Crystal  Symmetry  Method  Volume per atom [Å³ per atom]
Ti2SSe2Te  Pm  rev-vdW-DF2  22.7